Ti at the (10-11)[1-210] symmetric tilt grain boundary in hcp Ru (one solute atom per 0.66 nm²) was studied in DFT-PBEsol (remark: only its sign in r2SCAN was checked against measurements), where its Rice-Wang embrittlement energy per solute atom, signed negative for embrittlers and positive for cohesion enhancers, solute at its lowest-energy site on either fracture surface equals -0.25 eV.

Within DFT-PBEsol, an C atom in an interstitial site at the Σ5 (210) symmetric tilt grain boundary with tilt axis [001] in fluorite NiSi₂ (A = 1.30 nm² per solute) (remark: not checked against measurements; the cut leaves faces that lie above the crystal's plain ones) is found to have a ΔW_sep per solute atom (Rice-Wang), as-cleaved solute site, negative for embrittlement of 0.54 eV.

Within DFT-PBEsol, Pt at the coincidence interface of Mo(001) with TiN(001) (one solute atom per 0.79 nm², matched at 8:9 surface cells, rotated by 45°, TiN strained by -0.7% and -0.7%) (remark: the same calculation in r2SCAN missed its lab check; an idealized interface, with no sites tried inside the TiN) is found to have a Rice-Wang change in work of separation per solute atom, solute on the TiN fracture surface (negative if embrittling) of 4.50 eV.

Within DFT-PBEsol, Ag on the Si site at the Σ11 (113)[1-10] symmetric tilt grain boundary in fluorite CoSi₂ (A = 0.94 nm² per solute) (remark: not checked against measurements; the fracture surfaces are metastable) is found to have a Rice-Wang embrittlement energy per solute atom, signed negative for embrittlers and positive for cohesion enhancers, solute at its lowest-energy site on either fracture surface of -0.63 eV.

Within RPBE, S substituting for Si at the coincidence interface of tetragonal WSi2(110) with Si-terminated 3C-SiC(111) (1 solute per 0.71 nm², 4:9 surface unit cell match, twist angle 0.2°, SiC strain -1.7% and -2.5%) (remark: the same calculation in r2SCAN missed its lab check; an idealized interface, with no sites tried inside the SiC; includes a transfer of charge that parted faces wouldn't have) is found to have a Rice-Wang change in work of separation per solute atom, solute on the SiC fracture surface (negative if embrittling) of -1.29 eV.

TiSi₂ (Strukturbericht C54), (011) twin boundary, Zn on Si site (solute coverage of one atom per 1.13 nm², a < b < c setting) was studied in DFT-PBEsol (remark: not checked against measurements; the fracture surfaces are metastable), where its Rice-Wang embrittlement energy per solute atom, signed negative for embrittlers and positive for cohesion enhancers, solute at its lowest-energy site on either fracture surface equals -0.73 eV.

interfacial H in the Cu(111)/Si₃N₄(0001) coincidence interface (beta polymorph of Si₃N₄) (1 solute per 0.50 nm², 9:1 surface unit cell match, twist angle 0°, Si₃N₄ strain -0.3% and -0.3%) was studied in DFT-r2SCAN (remark: this method missed its lab check; an idealized interface, with no sites tried inside the Si3N4; the fracture surfaces are metastable; the conductor would break within itself first), where its Rice-Wang change in work of separation per solute atom, solute on the Cu fracture surface (negative if embrittling) equals -0.52 eV and its segregation-induced change in ideal work of fracture per unit area, solute ending up on the Cu fracture surface equals -0.17 J m⁻².

Within DFT-r2SCAN, Si at the Σ5 (210)[001] symmetric tilt grain boundary in fcc Rh (one solute atom per 0.81 nm²) (remark: only its sign was checked against measurements; the host has moments that may be an artifact) is found to have a ΔW_sep per solute atom (Rice-Wang), as-cleaved solute site, negative for embrittlement of 0.27 eV and a change in work of separation per area, solute retained at the site exposed by cleavage of 0.05 J m⁻².

F interstitial at the Σ5 (210)[001] symmetric tilt grain boundary in CsCl-type RuAl (A = 1.19 nm² per solute) was studied in DFT-r2SCAN (remark: not checked against measurements; the host has moments that may be an artifact), where its Rice-Wang embrittlement energy per solute atom, signed negative for embrittlers and positive for cohesion enhancers, solute at its lowest-energy site on either fracture surface equals -3.61 eV, its Δ(2γ_int), solute at its most stable site on either fracture surface equals -0.48 J m⁻² and its surface segregation energy from an interstitial site in bulk RuAl, solute at its most stable site on either fracture surface (negative if bound) equals -5.35 eV.

θ-CuAl₂ with Ru substituted on Al sites at the (101)[010] symmetric tilt grain boundary (A = 0.92 nm² per solute) was studied in DFT-r2SCAN (remark: not checked against measurements; a lower structure of the clean boundary exists), where its ΔW_sep per solute atom (Rice-Wang), as-cleaved solute site, negative for embrittlement equals 0.68 eV, its change in work of separation per area, solute retained at the site exposed by cleavage equals 0.12 J m⁻² and its ΔE_seg,surf vs substitutional site in bulk CuAl₂, as-cleaved solute position, negative if bound equals 0.15 eV.

Within DFT-r2SCAN, interstitial N at the coincidence interface of RuAl(110) with Si-terminated 3C-SiC(111) (1 solute per 1.64 nm², 13:20 surface unit cell match, twist angle 16.1°, SiC strain 0.8% and -1.3%) (remark: this method missed its lab check; an idealized interface, with no sites tried inside the SiC) is found to have a Rice-Wang change in work of separation per solute atom, solute on the RuAl fracture surface (negative if embrittling) of 0.08 eV and a ΔW_sep (solute on the RuAl fracture surface) of 0.01 J m⁻².

Within RPBE, Cl substituting for Co at the coincidence interface of B20 CoSi(001) with Ti-terminated TiN(111) (one solute atom per 1.15 nm², matched at 6:15 surface cells, rotated by 0°, TiN strained by 1.5% and -2.4%) (remark: the same calculation in r2SCAN missed its lab check; an idealized interface, with no sites tried inside the TiN; the interface was relaxed in a higher electronic state; the conductor would break within itself first) is found to have a Rice-Wang change in work of separation per solute atom, solute on the TiN fracture surface (negative if embrittling) of -5.30 eV.